compound	symmetry	case	functional	remark	total-energy difference E − E_Pm$\bar{3}$m [meV atom⁻¹]
CaSnO3	Amm2	-	DFT (r2SCAN)	-	-13.61
SrZrO3	Pnma	-	PW91	doubtful: it includes the strain energy of another functional's geometry	-42.70
tin (Sn)	Imma	-	MS2	doubtful: it includes the strain energy of another functional's geometry	-68.33
rhombohedral lead zirconate	R3m	-	SevenNet-l3i5 (machine-learned potential)	-	-55.94
hexagonal yttrium orthoaluminate	-	-	DFT (LDA)	-	0.47
ilmenite sodium niobate	-	-	DFT-PBEsol	-	-19.97
2H-gallium antimonide	-	starting from the wurtzite structure	DFT (r2SCAN)	-	-488.7
α-bismuth	-	-	DFT-PBE	doubtful	-56.90